Calculated properties

crystal; space group; case; functional; remark; result
TaVP2; Imm2; -; rVV10; -; avg. Fermi velocity v_F 2.538 10⁵ m/s
ZrAl2Sn; No. 25; -; WC; doubtful; avg. Fermi velocity v_F 4.819 10⁵ m/s
Mo2RhPt; No. 25; +1.6% biaxial (100) strain at constant perpendicular cell length; RPBE; doubtful; avg. Fermi velocity v_F 3.997 10⁵ m/s
Ag2PdSn; No. 156; -; LDA; -; avg. Fermi velocity v_F 6.822 10⁵ m/s
MnCoPtNi; No. 47; -; PBE; -; "avg. Fermi velocity v_F 2.572 10⁵ m/s; spin polarization near the Fermi level -10.94 %; largest local spin magnetic moment μ_spin 3.236 μ_B"
CuIn; No. 123; optimized from a Cmmm geometry; PBE; doubtful; avg. Fermi velocity v_F 10.70 10⁵ m/s
InAlC; No. 216; -; PBEsol; doubtful; avg. Fermi velocity v_F 10.81 10⁵ m/s
EuGe2; P6/mmm; -; LDA; -; "avg. Fermi velocity v_F 3.230 10⁵ m/s; largest local spin magnetic moment μ_spin 6.492 μ_B"
InBNSb; No. 156; ε_biax = +1.5% in the (11-20) plane; PBEsol; doubtful; avg. Fermi velocity v_F 3.844 10⁵ m/s
Li2ScTa; No. 25; +1.5% axial strain in the [100] direction; LDA; -; "avg. Fermi velocity v_F 3.341 10⁵ m/s; E_strain 0.942 meV atom⁻¹; uniaxial stress (+ tensile, − compressive) 1.299 GPa"
hcp nickel; No. 194; -; r2SCAN; doubtful; avg. Fermi velocity v_F 2.201 10⁵ m/s
L21 Co2MnSb; -; -; LDA (VWN); -; "avg. Fermi velocity v_F 3.091 10⁵ m/s; largest local spin magnetic moment μ_spin 3.339 μ_B"